Simulation summary

compound & symmetry & functional & result \\
\hline
TlMnScF6 & P312 & r2SCAN+U & E_f -3.3 eV atom⁻¹ \\
Y-Au-In-Ga compound Y2Au4InGa3 & #115 & r2SCAN meta-GGA & reflectance at a wavelength of 450 nm 47 %; reflectance at a wavelength of 550 nm 51 %; reflectance at a wavelength of 633 nm 57 %; reflectance at a wavelength of 650 nm 60 % \\
Sr-Pd-Ag-Zn compound SrPdAgZn & #160 & r2SCAN meta-GGA & Re εr at 633 nm wavelength -8.0; ε″(633 nm) 4.5 \\
Sc-Co-Pt compound Sc2CoPt & #225 & r2SCAN meta-GGA & theoretical band gap including spin-orbit coupling 0.00 eV \\